[r2SCAN] Ta2Mo2CN in P2/m: density of states within about 0.4 eV of the Fermi energy = 0.471 states/eV per atom
[r2SCAN] Zr4C2SeS in P-3m1, periodic 2/2 multilayer (remark: doubtful: differences from other cells or methods may come from unequal k-meshes, smearings or other settings): density of states within about 0.4 eV of the Fermi energy = 0.223 states/eV per atom
[LDA] Hf2WMoSi4 in Pmm2: density of states within about 0.4 eV of the Fermi energy = 0.465 states/eV per atom
[r²SCAN+SOC] Zr2MoWGe4Si4 in Pmc21, periodic 2/2 multilayer: density of states within about 0.4 eV of the Fermi energy = 0.336 states/eV per atom
[r²SCAN+rVV10] FeCoNi in I4mm: density of states within about 0.4 eV of the Fermi energy = 0.782 states/eV per atom, spin polarization near the Fermi level = -64.97 %, largest atomic spin magnetic moment = 2.823 μ_B
[PBE] RuPd in R-3m, 1 + 1 superlattice: density of states within about 0.4 eV of the Fermi energy = 1.393 states/eV per atom, unscreened plasma energy averaged over polarisation directions = 7.263 eV, free-carrier plasma energy in the ab plane = 7.230 eV, unscreened plasma frequency along c = 7.329 eV, directionally averaged resistivity–mean free path product = 4.878 10⁻¹⁶ Ω m², ab-plane ρ × λ = 5.040 10⁻¹⁶ Ω m²
[SCAN] Ba4BiSb in I4mm, 1 + 1 superlattice: density of states within about 0.4 eV of the Fermi energy = 0.532 states/eV per atom
[optB88-vdW] NbMoSe2S2 in P-6m2, periodic 2/2 multilayer (remark: doubtful): density of states within about 0.4 eV of the Fermi energy = 0.415 states/eV per atom
[PBE] MnFeCo6 in Pmm2, periodic 2/2 multilayer (remark: doubtful): density of states within about 0.4 eV of the Fermi energy = 1.345 states/eV per atom, spin polarization near the Fermi level = -24.84 %, largest atomic spin magnetic moment = 2.416 μ_B
[r2SCAN] Ge4S3Se4Te in P3m1: density of states within about 0.4 eV of the Fermi energy = 0.277 states/eV per atom
[PBE] CeYCu2Zn2P4 in Pc, periodic 2/2 multilayer: density of states within about 0.4 eV of the Fermi energy = 0.494 states/eV per atom, spin polarization near the Fermi level = 72.28 %, largest atomic spin magnetic moment = 0.763 μ_B
[PBEsol] LuScPBi in P2/m, periodic 1/1 multilayer: density of states within about 0.4 eV of the Fermi energy = 0.427 states/eV per atom